Crystal	Space group	System	experiment	Functional	Remark	Effective mass of electrons [m₀]
B₅P₂As₂Sb	#44	-	-	PBEsol	-	0.34
Lu₂MgO₄	#139	-	-	rSCAN	doubtful	0.51
Cd2Zn3Te5	R3m	-	-	PBEsol	-	0.07
Cs2SrV4O12	P4/mmm	+3% uniaxial strain along [001]	-	GLLB-SC	-	3.27
Sn₃S₅Se	#156	uniaxial ε_[112̄0] = +2%, ε_⊥ = 0	-	PBE+D3(BJ)	-	0.39
AlScO₃	#12	(001) plane strained biaxially by -1.5%	-	PBE	doubtful	1.39
orthorhombic TiBaO₃	-	-	TiBaO3 (P4mm): electron mass 6.5 m_e	LDA	-	0.67
SnCaHf2O6	Amm2	-	-	LDA	-	0.86
MoWO6	Amm2	+0.8% biaxial strain in the (001) plane	-	r²SCAN	-	0.44
Tl₂CO₃	#12	(010) plane strained biaxially by +4.5%	-	mBJ	-	0.79
TiO₂	#225	using the ZrO₂ cell parameters	unstrained TiO2 (anatase, I41/amd): electron mass 1 m_e (single crystal)	PBE+U	-	0.92
CuCNSe	#160	using the CuCNS cell parameters	-	PBE+D3	-	1.09
TaScO₄	#14	(001) plane strained biaxially by -2.4%	-	PBE	doubtful	1.59
Mg₂NaKAs₂	#99	(100) plane strained biaxially by +3%	-	PBE	-	0.11
Al₃P₂As	#156	+2.4% equibiaxial strain in (0001), other strain components zero	-	SCAN	-	0.33
ZnBeO₂	#122	-	-	mBJ	-	0.45